Crystal, Symmetry, Case, Functional, Remark, Electron affinity (EA) [eV], lab value
Pb₃SSe₃Sn, "Cm, monoclinic", "(010) surface plane, 8.5 Å thick film", HSE12+SOC, -, 3.54, -
WMo4Se10, Cm, "sheet, 2 layers", r²SCAN+D3(BJ), doubtful, 3.99, -
In2Se, P63/mmc, "(0001) surface, 5.6 Å film", PBEsol, -, 3.77, -
Pb2HgO2Cl2, C2/m, "(110) surface, 3.7 Å film", HSE03, -, 2.25, -
O₆ThTiZr, "Cm, monoclinic", "(010) surface plane, 7.8 Å thick film", HSE06, -, 2.08, -
AsIn₅Sb₄, "Imm2, orthorhombic", "(100) surface plane, 9.1 Å thick film", HSE06, -, 3.65, -
Ca2HfO4, Pbam, "(100) surface, 8.5 Å film", vdW-DF-C09, -, 3.15, -
CdMg₂Te₃, "Cc, monoclinic", "(010) surface plane, 13.7 Å thick film", HISS, -, 3.31, -
AlAs, -, "(110) surface plane, 4.0 Å thick film", r²SCAN, -, 3.62, AlAs (F-43m): electron affinity = 3.5 eV (approximate value)
AlN₇Sc₆, "C2/m, monoclinic", "(001) surface plane, 13.8 Å thick film", HSEsol, -, 2.83, -
CdPb₂SeTe₂, "C2/m, monoclinic", "(110) surface plane, 8.3 Å thick film", HSE06, -, 3.32, -
ClH₂LuO₂, "P2₁/m, monoclinic", "(010) surface plane, 5.2 Å thick film", HSE06, -, 2.52, -
CuK₂Se₄V, "Fddd, orthorhombic", "(100) surface plane, 4.2 Å thick film", HSE06, -, 3.54, -
H₆PtSr₂, "Cmce, orthorhombic", "(110) surface plane, 7.7 Å thick film", rev-vdW-DF2, -, 2.16, -
Sn3O4, P21/c, "sheet, 1 layer", LDA, -, 2.63, -
LiO₆RuSr₂, "I4/m, tetragonal", "(100) surface plane, 5.4 Å thick film", LDA, -, 5.71, -